Computed values

Within PBE, HfZr2O6 [C2] (+2.4% uniaxial strain along [100], other dimensions held) (remark: doubtful) is found to have a directional harmonic mean hole mass ⟨1/m$_h$*⟩⁻¹ of 2.204 m_e.
YSc2AlN4 [Cm] was studied in PBEsol (remark: doubtful: the gap is so narrow that the bands may be inverted), where its directional harmonic mean hole mass ⟨1/m$_h$*⟩⁻¹ equals 0.472 m_e.
Within WC, YSc2InN4 [I-4m2] is found to have a directional harmonic mean hole mass ⟨1/m$_h$*⟩⁻¹ of 0.386 m_e.
Cd8SSe7 [Pm] was studied in PBEsol, where its directional harmonic mean hole mass ⟨1/m$_h$*⟩⁻¹ equals 0.179 m_e.
hexagonal potassium lithium arsenide K$_2$LiAs [P6$_3$/mmc] was studied in PBEsol, where its directional harmonic mean hole mass ⟨1/m$_h$*⟩⁻¹ equals 0.810 m_e.
gamma-P$_3$N$_5$ ((001) in-plane biaxial strain of +2.4%) was studied in PBEsol+D3(BJ), where its directional harmonic mean hole mass ⟨1/m$_h$*⟩⁻¹ equals 0.967 m_e, its energy relative to the unstrained structure equals 17.70 meV atom⁻¹ and its mean in-plane normal stress in the tension-positive convention equals 12.66 GPa.
Within r2SCAN, monoclinic ordered Ge$_{0.75}$Si$_{0.25}$O$_2$ [C2] ((001) in-plane biaxial strain of +1%) is found to have a directional harmonic mean hole mass ⟨1/m$_h$*⟩⁻¹ of 2.762 m_e, an energy relative to the unstrained structure of 0.074 meV atom⁻¹ and a mean in-plane normal stress in the tension-positive convention of 0.469 GPa.
tetragonal TaSbO$_5$ [I4mm] was studied in LDA+U (remark: doubtful), where its directional harmonic mean hole mass ⟨1/m$_h$*⟩⁻¹ equals 1.461 m_e.
tetragonal ordered Hf$_{0.75}$Zr$_{0.25}$O$_2$ [I$\bar{4}$2m] was studied in PBEsol (remark: doubtful), where its directional harmonic mean hole mass ⟨1/m$_h$*⟩⁻¹ equals 1.271 m_e.
Within MS2, monoclinic HfZr$_2$SiO$_8$ [C2/m] is found to have a directional harmonic mean hole mass ⟨1/m$_h$*⟩⁻¹ of 2.395 m_e.
tetragonal lead zirconium tin oxide Pb$_2$ZrSnO$_6$ [P4mm] was studied in LDA, where its directional harmonic mean hole mass ⟨1/m$_h$*⟩⁻¹ equals 0.645 m_e and its relative total energy (Pmm2 phase taken as zero) equals -6.38 meV atom⁻¹.
A sheet of As (uniaxial strain of +1% in the sheet plane, transverse to the shortest primitive vector) was studied in revTPSS, where its directional harmonic mean hole mass ⟨1/m$_h$*⟩⁻¹ equals 0.121 m_e, its energy relative to the unstrained structure equals 0.142 meV atom⁻¹ and its uniaxial stress (tension positive) equals 0.120 N/m.
Within WC, Na2YAuCl6 [Fm-3m] is found to have a directional harmonic mean hole mass ⟨1/m$_h$*⟩⁻¹ of 0.784 m_e.
tetragonal lead zinc selenide Pb$_4$ZnSe$_5$ [I4/mmm] was studied in LDA (remark: doubtful: the gap is so narrow that the bands may be inverted), where its directional harmonic mean hole mass ⟨1/m$_h$*⟩⁻¹ equals 0.294 m_e.
Within rev-vdW-DF2, SiC [P-6m2] (+3.6% biaxial strain in the (0001) plane, other dimensions held) (remark: doubtful) is found to have a directional harmonic mean hole mass ⟨1/m$_h$*⟩⁻¹ of 0.719 m_e. As measured, SiC (6H, P63mc) has a hole mass of 1 m_e (p-type, Hall measurements).
Within PBEsol, monoclinic scandium aluminum gallium nitride Sc$_4$AlGaN$_6$ [C2/m] ((001) in-plane biaxial strain of +1.6%) is found to have a directional harmonic mean hole mass ⟨1/m$_h$*⟩⁻¹ of 0.433 m_e, an energy relative to the unstrained structure of 8.168 meV atom⁻¹ and a mean in-plane normal stress in the tension-positive convention of 7.611 GPa.
Within PBEsol, trigonal ordered ZnSe$_{0.75}$Te$_{0.25}$ [P3m1] is found to have a directional harmonic mean hole mass ⟨1/m$_h$*⟩⁻¹ of 0.241 m_e.
rhombohedral scandium indium oxide ScInO$_3$ [R32] ((0001) in-plane biaxial strain of +1%) was studied in r2SCAN, where its directional harmonic mean hole mass ⟨1/m$_h$*⟩⁻¹ equals 1.479 m_e, its energy relative to the unstrained structure equals 2.406 meV atom⁻¹ and its mean in-plane normal stress in the tension-positive convention equals 3.360 GPa.
A sheet of Sb6SSe4Te4 was studied in r2SCAN (remark: doubtful), where its directional harmonic mean hole mass ⟨1/m$_h$*⟩⁻¹ equals 0.527 m_e.
Within LDA, monoclinic RbKH$_4$N$_2$ [Pm] (-0.75% axial strain in the [100] direction) is found to have a directional harmonic mean hole mass ⟨1/m$_h$*⟩⁻¹ of 1.403 m_e, an energy relative to the unstrained structure of 0.104 meV atom⁻¹ and a σ (uniaxial, tension positive) of -0.224 GPa.
tetragonal ordered Sn$_{0.1}$Si$_{0.4}$Ge$_{0.5}$ [I$\bar{4}$] was studied in AM05, where its directional harmonic mean hole mass ⟨1/m$_h$*⟩⁻¹ equals 0.126 m_e.
Within PBE, monoclinic Sc$_2$GeTiO$_7$ [Cm] (remark: doubtful) is found to have a directional harmonic mean hole mass ⟨1/m$_h$*⟩⁻¹ of 4.230 m_e.
orthorhombic strontium lead titanium oxide SrPbTi$_2$O$_6$ [Pmm2] (+4.5% shear deformation between [001] and [100]) was studied in r2SCAN (remark: doubtful: two programs disagree under PBEsol), where its directional harmonic mean hole mass ⟨1/m$_h$*⟩⁻¹ equals 1.050 m_e.
cotunnite-type CaH$_2$ was studied in r2SCAN, where its directional harmonic mean hole mass ⟨1/m$_h$*⟩⁻¹ equals 1.693 m_e.